Calculated properties

With PBE0-D3(BJ), we obtain for the gas-phase reaction Co(acac)2 → Co(acac)(CH3) + CH3C(O)CHCO (acac: acetylacetonate) (remark: a bond opens before this saddle, over an unknown barrier) an imaginary frequency of the transition state (magnitude) of 130 1/cm, a length of the breaking C-C bond at the TS of 2.596 Å, a length of the breaking Co-O bond in the transition state of 1.999 Å and a length of the forming Co-C bond in the transition state of 2.025 Å. Calculations on the gas-phase reaction AlMe2Cl + HF → AlMeFCl + CH4 with PBE0-D3(BJ) yield an imaginary frequency of the transition state (absolute value) of 508 1/cm, a F-H distance of the breaking bond at the TS of 1.046 Å, an Al-C distance of the breaking bond at the TS of 2.049 Å, a C-H distance of the forming bond at the TS of 1.609 Å and an Al-F distance of the forming bond at the TS of 1.939 Å. With PBE0-D3(BJ), we obtain for the gas-phase reaction PEt3 + NH3 → PEt2(NH2) + C2H6 an imaginary frequency of the transition state (absolute value) of 466 1/cm, a N-H distance of the breaking bond at the TS of 1.069 Å, a P-C distance of the breaking bond at the TS of 2.473 Å, a C-H distance of the forming bond at the TS of 1.806 Å and a P-N distance of the forming bond at the TS of 1.886 Å. Calculations on the gas-phase reaction ZnMe(NiPr2) → ZnHMe + iPrN=CMe2 with PBE0-D3(BJ) yield an imaginary frequency of the transition state (absolute value) of 677 1/cm, a C-H distance of the breaking bond at the TS of 1.631 Å, a Zn-N distance of the breaking bond at the TS of 2.055 Å and a Zn-H distance of the forming bond at the TS of 1.697 Å. With PBE0-D3(BJ), we obtain for the gas-phase reaction SiH3N(C(CH3)(NCH3))(CH3) → HMe-amd + SiH2 (HMe-amd: N,N'-dimethylacetamidine) an imaginary frequency of the transition state (magnitude) of 1372 1/cm, a length of the breaking Si-N bond in the transition state of 2.769 Å, a length of the breaking Si-H bond in the transition state of 1.747 Å and a length of the forming N-H bond in the transition state of 1.34 Å. With PBE0-D3(BJ), we obtain for the gas-phase reaction As(NEt2)3 → AsH(NEt2)2 + EtN=CHMe an imaginary frequency of the transition state (absolute value) of 345 1/cm, a C-H distance of the breaking bond at the TS of 2.187 Å, an As-N distance of the breaking bond at the TS of 2.102 Å and an As-H distance of the forming bond at the TS of 1.860 Å. With PBE0-D3(BJ), we obtain for the gas-phase reaction SiH2(NEt2)2 + HF → SiH2F(NEt2) + HNEt2 an imaginary frequency of the transition state (absolute value) of 420 1/cm, a F-H distance of the breaking bond at the TS of 1.273 Å, a Si-N distance of the breaking bond at the TS of 1.861 Å, a N-H distance of the forming bond at the TS of 1.158 Å and a Si-F distance of the forming bond at the TS of 2.300 Å. Calculations on the gas-phase reaction Hf(NHEt)(NMe2)3 → HfH(NMe2)3 + HN=CHMe with PBE0-D3(BJ) yield an imaginary frequency of the transition state (absolute value) of 103 1/cm, a C-H distance of the breaking bond at the TS of 2.151 Å, a Hf-N distance of the breaking bond at the TS of 2.348 Å and a Hf-H distance of the forming bond at the TS of 1.934 Å.